Calculated properties

| Formula | Symmetry | Case | Functional | Remark | Result |
|---|---|---|---|---|---|
| tetragonal NaHf2Ta2Al13Si | P4/nmm, tetragonal | (001) face | DFT (r2SCAN) | - | electron work function 2.00 eV |
| tetragonal NaBa2La(CN2)4 | P422, tetragonal | - | hybrid DFT (HSE06) | - | theoretical band gap 3.10 eV |
| tetragonal lithium zinc gallium arsenide LiZnGaAs2 | P-4m2, tetragonal | - | r²SCAN+rVV10 | - | modulus of elasticity in shear 47 GPa; tensile modulus 115 GPa |
| ZnSnP2 | Cm | - | DFT (r2SCAN) | - | modulus of elasticity in shear 43 GPa; tensile modulus 108 GPa |
| Bi23MoAs8Te24 | P1 | - | r²SCAN+rVV10 | - | volume 33.3 Å³ per atom |
| tetragonal actinium copper antimonide AcCuSb2 | I4/mmm, tetragonal | (107) face | r²SCAN+rVV10 | - | electron work function 3.90 eV |
| tetragonal barium tantalum oxide Ba3Ta5O15 | P4/mbm, tetragonal | - | DFT (r2SCAN) | - | modulus of elasticity in shear 108 GPa; tensile modulus 273 GPa |
| orthorhombic cesium copper hafnium selenide CsCuHfSe3 | Cmcm, orthorhombic | - | r²SCAN+rVV10 | - | magnetic moment per atom 0.00 μB per atom |
| cubic CsRbNaPO4 | P213, cubic | - | DFT (r2SCAN) | - | volume 17.8 Å³ per atom |
| orthorhombic rhodium vanadium oxide RhVO4 | Cmcm, orthorhombic | face: (0 1 0) | r²SCAN+U | - | overpotential for the oxygen evolution reaction (OER) 0.37 V; ΔG_O* − ΔG_OH* 1.60 eV; Gibbs free energy of OH adsorption 0.88 eV |
| HgCd2Te3 | Cc | - | r²SCAN+rVV10 | - | volume 34.6 Å³ per atom |
| hexagonal Hf4Ni3Pd9 intermetallic | P-6m2, hexagonal | - | DFT (r2SCAN) | - | bulk modulus B 196 GPa |
| BaZnSi | P-6m2 | - | DFT (PBEsol) | - | theoretical band gap 0.00 eV |
| Sr3GaTe4 | R-3m | - | hybrid DFT (HSE06) | - | theoretical band gap 1.75 eV |
| monoclinic RbTl3Cr2V2Cl12 | Pm, monoclinic | (210) face | DFT (r2SCAN) | may be polar | specific surface energy 0.18 J/m^2 |
| Bi2Hf5N4 | P-3m1 | - | r²SCAN+rVV10 | - | volume 15.7 Å³ per atom |